Computed values

Na₂GeIrO₆ (space group R3) was studied in r²SCAN, where its ΔHf equals -1.5 eV per atom.
Within r2SCAN+rVV10, dirubidium telluride (Rb₂Te) (space group P-62m) is found to have a ΔHf of -1.2 eV per atom.
Pd3Pt2Sb2 (space group Ibam) was studied in r²SCAN, where its ΔHf equals -0.4 eV per atom.
K₃Hg₂Sc₃O₈ (space group P-1) was studied in r²SCAN, where its ΔHf equals -2.4 eV per atom.
Within r²SCAN, BaMg₅Pb₃ (space group Cmcm) is found to have a ΔHf of -0.3 eV per atom.
Within r²SCAN, U₃Si₂B₄ (space group Cmmm) is found to have a ΔHf of -0.4 eV per atom.
LiSc₂MoC₂ (space group P-6m2) was studied in r²SCAN, where its ΔHf equals -0.4 eV per atom.
Within r2SCAN+rVV10, RuTcI₄Cl₂ (space group C2/m) is found to have a ΔHf of -0.4 eV per atom.
Within r2SCAN+rVV10, CdPdCl₆ (space group C2) is found to have a ΔHf of -0.9 eV per atom.
Within r²SCAN, Cs₂AgScCl₆ (space group Fm-3m) is found to have a ΔHf of -2.1 eV per atom.
Within PBE, YNi₂Sn₂ (space group P2₁/m) is found to have a ΔHf of -0.5 eV per atom.
U₃Rh₂AuZn₃ (space group P-62m) was studied in r²SCAN, where its ΔHf equals -0.5 eV per atom.
Within r²SCAN, RbFeCrSe2 (space group I-4m2) is found to have a ΔHf of -0.8 eV per atom.
Mn₂CrBrCl₅ (space group Cm) was studied in r2SCAN+U+rVV10, where its ΔHf equals -1.5 eV per atom.
MnAs₂O₄ (space group P2₁) was studied in r2SCAN+U, where its ΔHf equals -1.6 eV per atom.
Within r2SCAN+rVV10, Pb₂PtI₆ (space group P2₁/c) is found to have a ΔHf of -0.5 eV per atom.
K₃TaSnAs₄ (space group P2₁) was studied in r²SCAN, where its ΔHf equals -0.5 eV per atom.
CsLuBiF7 (space group Cmcm) was studied in r²SCAN, where its ΔHf equals -3.4 eV per atom.
KGeTaO₅ (space group Pna2₁) was studied in HSEsol, where its ΔHf equals -2.5 eV per atom.
Zr₃CoZn₂ (space group P4/mmm) (no spin) was studied in r²SCAN, where its ΔHf equals -0.2 eV per atom.
MgCuAs (space group Cmmm) was studied in r²SCAN, where its ΔHf equals -0.4 eV per atom.
AgCoCl₃ (space group P3m1) was studied in r2SCAN+rVV10, where its ΔHf equals -0.8 eV per atom.
yttrium monoantimonide (YSb) (space group R-3m) was studied in r2SCAN+rVV10, where its ΔHf equals -1.4 eV per atom. When YSb (NaCl type, Fm-3m) is measured, the formation enthalpy is -53 kcal/mol.
Within r²SCAN, Ce₄AuN₄Br₃ (space group P4mm) is found to have a ΔHf of -1.7 eV per atom.